Calculated properties

Be15CrO16 (Cm), (010) surface by r2SCAN meta-GGA => surface energy 2.83 J/m2
Cs3Hg4 (C2/m), (001) surface by r2SCAN+rVV10 => surface energy 0.18 J/m2
Sr₂AlGe₃ (201) surface (Pnma, no. 62) by r2SCAN meta-GGA => surface energy 0.74 J/m2
BaSrLa₈Si₆O₂₆ (101̄2) surface (P3, no. 143) by r2SCAN meta-GGA => surface energy 1.05 J/m2
α'-distrontium silicate (013) surface by r2SCAN meta-GGA => surface energy 0.99 J/m2
Ni2V4O9 (Cc), (10-2) surface by r2SCAN meta-GGA => surface energy 1.22 J/m2
Hf₂Ti₃Si₄ (101) surface (P4₁2₁2, no. 92) by r2SCAN meta-GGA => surface energy 2.24 J/m2
La₃CuGeS₇ (0001) surface (P6₃, no. 173) by r2SCAN meta-GGA (remark: may be polar) => surface energy 0.77 J/m2
Na2O2 (P-62m), (21-32) surface by r2SCAN meta-GGA (remark: may be polar) => surface energy 0.79 J/m2
TeSe₅ (110) surface (C2, no. 5) by r2SCAN+rVV10 => surface energy 0.21 J/m2
Ag₂MgSnTe₄ (101) surface (I4̄2m, no. 121) by r2SCAN meta-GGA => surface energy 0.30 J/m2
Ta₂MnFe₃ (101̄0) surface (P6₃/mmc, no. 194) by r2SCAN meta-GGA => surface energy 2.95 J/m2
PaOs (211) surface (Pm3̄m, no. 221) by r2SCAN meta-GGA => surface energy 1.07 J/m2
K2ZnSe2 (Ibam), (010) surface by r2SCAN+rVV10 => surface energy 0.27 J/m2
MnCoAl₅ (100) surface (Cmcm, no. 63) by r2SCAN meta-GGA => surface energy 1.52 J/m2
Au₇Sb (110) surface (Fm3̄m, no. 225) by r2SCAN meta-GGA => surface energy 0.59 J/m2